{"formula": "La2Se3", "sg": "P-3m1", "xc": "DFT (PBEsol)", "shear modulus (Hill average) [GPa]": 16.23, "Young's modulus (Hill average) [GPa]": 44.07, "elastic constant C11 [GPa]": 84.52, "elastic constant C12 [GPa]": 54.96, "elastic constant C13 [GPa]": 47.27}
{"formula": "Li2O", "sg": "Fm-3m", "xc": "PET-OMAD-S (machine-learned potential)", "mean lattice thermal conductivity at 300 K [W/(m K)]": 18.05, "mean lattice thermal conductivity at 300 K with a single isotope of each element [W/(m K)]": 18.57}
{"formula": "GeC", "sg": "R-3m", "case": "-1.2% biaxial strain in the (0001) plane", "xc": "DFT (PBEsol)", "bulk modulus [GPa]": 179}
{"formula": "rhombohedral Sb", "sg": "R-3m", "case": "+1% strain applied along the [1-100] axis", "xc": "LDA (VWN)", "remark": "doubtful", "density of states within about 0.2 eV of the Fermi level [states/eV per atom]": 0.077}